{"formula": "Fr2MoCl6", "sg": "Fm-3m", "case": "neutral vacancy on the molybdenum sublattice (VMo), relative to the pure elements, supercell of 36 atoms", "xc": "r²SCAN+D3(BJ)", "defect formation energy [eV]": 8.30}
{"formula": "Ta5MoN6", "sg": "P-6", "case": "neutral Mo-on-Ta antisite (site 3 of 4), 36-atom cell, from the pure elements", "xc": "r²SCAN+D3(BJ)", "defect formation energy [eV]": 2.49}
{"formula": "ZrPt6Al", "sg": "P4/mmm", "case": "neutral antisite zirconium on the platinum sublattice (ZrPt) (next to 4 Al and 8 Pt), relative to the pure elements, supercell of 32 atoms", "xc": "r²SCAN", "defect formation energy [eV]": -1.39}
{"formula": "Hf4ZrSe5Te5", "sg": "P3m1", "case": "neutral vacancy on the hafnium sublattice (VHf) (site 2 of 4), relative to the pure elements, supercell of 45 atoms", "xc": "HSE06+D3(BJ)", "remark": "doubtful: it includes the strain energy of another functional's geometry", "defect formation energy [eV]": 5.56}
{"formula": "HgBiAs", "sg": "P3m1", "case": "neutral antisite bismuth on the arsenic sublattice (BiAs), relative to the pure elements, supercell of 27 atoms", "xc": "GGA-PBEsol", "defect formation energy [eV]": 0.22}
{"formula": "SrAu2AgZn2", "sg": "P-3m1", "case": "neutral vacancy on the strontium sublattice (VSr), relative to the pure elements, supercell of 36 atoms", "xc": "BLYP", "remark": "doubtful: it includes the strain energy of another functional's geometry", "defect formation energy [eV]": 3.37}
{"formula": "Hf3Zr3TaN8", "sg": "R-3m", "case": "neutral vacancy on the hafnium sublattice (VHf), relative to the pure elements, supercell of 30 atoms", "xc": "vdW-DF-cx", "remark": "doubtful: it includes the strain energy of another functional's geometry", "defect formation energy [eV]": 4.71}
{"formula": "ScBiRu2O6", "sg": "R3", "case": "neutral vacancy on the ruthenium sublattice (VRu) (site 1 of 2), relative to the pure elements, supercell of 30 atoms", "xc": "r²SCAN", "defect formation energy [eV]": -0.51}
{"formula": "BaCuAs", "sg": "P63/mmc", "case": "neutral antisite arsenic on the copper sublattice (AsCu), relative to the pure elements, supercell of 24 atoms", "xc": "HSE", "remark": "doubtful: it includes the strain energy of another functional's geometry", "defect formation energy [eV]": 0.35}
{"formula": "PdAu4In", "sg": "C2/m", "case": "neutral vacancy on the indium sublattice (VIn), relative to the pure elements, supercell of 36 atoms", "xc": "GGA-PBEsol", "defect formation energy [eV]": 1.46}
{"formula": "Ba2SiS4", "sg": "P21/m", "case": "neutral vacancy on the silicon sublattice (VSi), relative to the pure elements, supercell of 28 atoms", "xc": "WC", "remark": "doubtful: it includes the strain energy of another functional's geometry", "defect formation energy [eV]": 4.52}
{"formula": "Na2LiIrCl6", "sg": "R3", "case": "neutral vacancy on the chlorine sublattice (VCl) (site 1 of 2), relative to the pure elements, supercell of 40 atoms", "xc": "PET-OMat-S (machine-learned potential)", "defect formation energy [eV]": 2.94}
{"formula": "CaAu7", "sg": "Fm-3m", "case": "neutral native gold interstitial (Au(i)), 32-atom cell, Ca-rich growth conditions", "xc": "HSE", "remark": "doubtful: it includes the strain energy of another functional's geometry", "defect formation energy [eV]": 1.89}
{"formula": "Cd6STe5", "sg": "C222", "case": "neutral vacancy on the tellurium sublattice (VTe) (site 1 of 3), relative to the pure elements, supercell of 24 atoms", "xc": "vdW-DF2", "remark": "doubtful: it includes the strain energy of another functional's geometry", "defect formation energy [eV]": 1.42}
{"formula": "Ta2NbRu", "sg": "Fm-3m", "case": "neutral vacancy on the tantalum sublattice (VTa), relative to the pure elements, supercell of 32 atoms", "xc": "r²SCAN", "defect formation energy [eV]": 4.01}
{"formula": "In2GaN3", "sg": "P-4m2", "case": "neutral vacancy on the indium sublattice (VIn) (site 2 of 3), relative to the pure elements, supercell of 48 atoms", "xc": "N12", "remark": "doubtful: it includes the strain energy of another functional's geometry", "defect formation energy [eV]": 5.53}
{"formula": "Au4Ag", "sg": "I4/mmm", "case": "neutral vacancy on the gold sublattice (VAu) (next to 12 Au), 25-atom cell, Ag-rich growth conditions", "xc": "r²SCAN", "defect formation energy [eV]": 0.42}
{"formula": "Ir2NiCu2Al3", "sg": "Cmm2", "case": "neutral N interstitial, 32-atom cell, from the pure elements", "xc": "LDA", "remark": "doubtful: it includes the strain energy of another functional's geometry", "defect formation energy [eV]": 0.56}
{"formula": "Hf4TiS10", "sg": "P-3m1", "case": "neutral vacancy on the sulfur sublattice (VS) (site 1 of 5), relative to the pure elements, supercell of 45 atoms", "xc": "r²SCAN+D3(BJ)", "defect formation energy [eV]": 4.48}
{"formula": "ScPdNi4", "sg": "F-43m", "case": "neutral vacancy on the scandium sublattice (VSc), relative to the pure elements, supercell of 24 atoms", "xc": "r²SCAN+rVV10", "defect formation energy [eV]": 5.38}
{"formula": "MgMnBi2S4Br2", "sg": "C2/m", "case": "neutral vacancy on the bromine sublattice (VBr), relative to the pure elements, supercell of 30 atoms", "xc": "HSE", "remark": "not the ground state; doubtful: it includes the strain energy of another functional's geometry", "defect formation energy [eV]": 3.27}
{"formula": "Zr6AuAg", "sg": "I4/mmm", "case": "neutral vacancy on the zirconium sublattice (VZr) (next to 12 Zr), relative to the pure elements, supercell of 32 atoms", "xc": "SOGGA11", "remark": "doubtful: it includes the strain energy of another functional's geometry", "defect formation energy [eV]": 2.51}
{"formula": "double perovskite LiLa2RuO6", "case": "neutral interstitial hydrogen (H(i)), relative to the pure elements, supercell of 40 atoms", "xc": "r²SCAN", "remark": "not the ground state", "defect formation energy [eV]": -0.01}
{"formula": "Mn6B2Si", "sg": "Immm", "case": "neutral vacancy on the boron sublattice (VB) (10-fold site), relative to the pure elements, supercell of 36 atoms", "xc": "GGA-PBEsol", "remark": "doubtful: the cells may be in different spin or electronic states, so their differences needn't come from the stated change", "defect formation energy [eV]": 2.23}
{"formula": "La2Pt4GeSi3", "sg": "P-4m2", "case": "neutral vacancy on the platinum sublattice (VPt) (site 2 of 3), relative to the pure elements, supercell of 30 atoms", "xc": "HSE", "remark": "doubtful: it includes the strain energy of another functional's geometry", "defect formation energy [eV]": 2.21}
{"formula": "RhPd2Cu9", "sg": "P4/mmm", "case": "neutral Rh vacancy, 48-atom cell, from the pure elements", "xc": "WC", "remark": "doubtful: it includes the strain energy of another functional's geometry", "defect formation energy [eV]": 1.33}
{"formula": "CdZn6Te7", "sg": "R3m", "case": "neutral vacancy on the tellurium sublattice (VTe) (site 4 of 7), relative to the pure elements, supercell of 42 atoms", "xc": "GGA-PBEsol", "defect formation energy [eV]": 3.04}
{"formula": "Hf5In3", "sg": "Cmmm", "case": "neutral B interstitial, 32-atom cell, Hf-rich", "xc": "SevenNet-0 (machine-learned potential)", "defect formation energy [eV]": -1.04}
{"formula": "Ta5Mo", "sg": "P4/mmm", "case": "neutral interstitial oxygen (O(i)), 24-atom cell, Mo-rich growth conditions", "xc": "r²SCAN", "defect formation energy [eV]": -3.30}
{"formula": "Rb2NaTlF6", "sg": "Fm-3m", "case": "neutral vacancy on the thallium sublattice (VTl), relative to the pure elements, supercell of 40 atoms", "xc": "GGA-PBEsol", "remark": "doubtful: the cell's symmetry or starting geometry may have kept it from a lower structure", "defect formation energy [eV]": 10.38}
{"formula": "Sc2In2GaN5", "sg": "R3m", "case": "neutral antisite gallium on the indium sublattice (GaIn) (site 1 of 2), relative to the pure elements, supercell of 30 atoms", "xc": "GGA-PBEsol", "defect formation energy [eV]": -0.46}
{"formula": "NbRhNi4", "sg": "F-43m", "case": "neutral vacancy on the niobium sublattice (VNb), relative to the pure elements, supercell of 24 atoms", "xc": "r²SCAN", "defect formation energy [eV]": 4.80}